Calculated properties

| Formula | Case | Method | Remark | Result |
|---|---|---|---|---|
| shorted metal-ferroelectric-metal structure of Pca2_1 Hf₀.₅Zr₀.₅O₂(001) with N-terminated TiN(111) as top and bottom electrodes | 8 cation planes thick, ordered alloy, rock-salt TiN strained to fit the film, abrupt single-domain model, polarization counted from cubic fluorite, with 1/2 O added and 1/2 H added for each outermost cation at its top interface, polarized toward the top interface | TASK on r2SCAN+rVV10 geometries | the same calculation in HSE06 missed its lab check; an electrode reconstructed | electron barrier (interface that the polarization points away from) 2.52 eV; electron barrier (interface that the polarization points toward) 2.81 eV; hole barrier (interface that the polarization points away from) 2.82 eV; hole barrier (interface that the polarization points toward) 2.53 eV |
| aqueous cleavage of the Si-P bond of SiH2(OH)-PH2 (a cluster model of phosphorus-doped silicon) by HF2⁻ with NH4⁺ | associative mechanism, 3 additional explicit waters, preformed etchant complex at 1 mol/L | r2SCAN-D4/SMD//B3LYP-D4 | this method missed its lab check; the change with temperature is unreliable | log10 of the Eyring rate per bond in s⁻¹ (80 °C, 1 mol/L of preassociated etchant) 3.6 |
| bare a-Al₂O₃ surface | C atom (bonded to 3 H and O) of intact adsorbed MeOH, coverage 0.90 × 10¹⁴ cm⁻² | PBEsol ΔSCF on r2SCAN+rVV10 geometries | one small patch, and a learned potential made the glass; at best metastable, as a reacted form is lower | core-level C 1s binding energy (from the vacuum level of the adsorbate-free surface, calibrated to one measured line) 293.42 eV |
| glassy In₂O₃ | O atom (bonded to 4 In at 2.13 to 2.28 Å) (the higher in coupling of 2 such), quenched structure 7, no defects | HSE06 on r2SCAN geometries | such values missed their lab check; a learned potential made the glass | quadrupole coupling C_Q of ¹⁷O 1.38 MHz |